Computed values

We ran HSE06 on a regular Si-Si bond with an added O atom near the SiO2/relaxed Si0.25Ge0.75(001) interface (in the Si0.25Ge0.75, 0.7 Å away from interface 2) (remark: one site in one model; its rebonding leaves an atom further out short of a bond) and found that its net spin moment of the cell at charge -2 is 0.00 μB, its shortest bond length of the O atom, to Si, charge state -2 is 1.635 angstrom and its IAO atomic charge of O for the defect in charge state -2 is -0.90 e. We ran HSE06 on oxygen vacancy with incorporated sulfur near the interface between amorphous SiO2 and the amorphous InGaZnO4 beneath it (d_int = 5.6 Å (in a-SiO2, from interface #1)) (remark: one site in one model) and found that its net spin moment of the cell at charge +2 is 0.00 μB, its shortest bond length of the S atom, to O, charge state +2 is 1.780 angstrom and its IAO atomic charge of S for the defect in charge state +2 is 0.15 e.